First-principles data

SrPtRhO6 (#149); r²SCAN; abs(m_spin) on Pt (SOC) 0.26 Bohr magnetons; abs(m_spin) on Rh (SOC) 0.88 Bohr magnetons; abs(m_spin) on O (SOC) 0.20 Bohr magnetons
K4UPu3O12 (#71); r²SCAN; electron effective mass mn* (density of states) 1.7 m0; 300 K effective density of conduction-band states NC 5.4e+19 cm⁻³; energy of the next same-spin conduction band above the lowest conduction band 0.18 eV; energy of the opposite-spin conduction band minimum above the CBM 0.60 eV; effective mass of a hole (m*h) 4.0 m0; density of states effective mass of holes 3.5 m0
SrCo3(PO4)3 (#74); r2SCAN+U; energy above hull (E_hull) 0.0 meV/atom; mass per unit volume 4.05 g cm⁻³
C10H5F3N4S (#2); r2SCAN+rVV10; average partial charge on carbon by Bader partitioning 0.57 e; average partial charge on hydrogen by Bader partitioning 0.25 e; average partial charge on nitrogen by Bader partitioning -1.28 e; average partial charge on sulfur by Bader partitioning 0.19 e; average partial charge on fluorine by Bader partitioning -0.67 e
C10H8Br4CdN2 (#14); r2SCAN+rVV10; a-axis hole effective mass 0.45 m0
Tm3CuO6 (P-1); r²SCAN; hole effective mass at 2° from the b axis 0.53 m0; effective hole mass along a direction 4° from the a axis 9.8 m0
BiCoS2 (#166); r²SCAN; calculated bandgap energy 0.00 eV
Ta2Pd9Au (#123); r²SCAN; unscreened free-carrier plasma energy ħω_p 3.03 eV; minimum Drude plasma frequency over polarization directions 2.01 eV; lowest-energy plasmon 9.05 eV; solar absorptivity of the opaque material 40 %; T_lum (film thickness 10 nm) 11 %; hyperbolic spectral bandwidth Δ(ħω) 0.00 eV
MgZr4C2Bi (#187); r²SCAN; imaginary part of the interband dielectric function at 3 eV 10; imaginary part of the interband dielectric function at 5 eV 11
BaVMo2O8 (#164); r2SCAN+U; magnetic moment 0.25 μB/atom
NpO3 (#140); r²SCAN; electron effective mass 2.00 m0
MgMn3Ru3P4 (#187); r²SCAN; avg. Bader vol. (Mg) 5.5 Å^3; avg. Bader vol. (Mn) 10.1 Å^3; avg. Bader vol. (Ru) 16.3 Å^3; avg. Bader vol. (P) 16.0 Å^3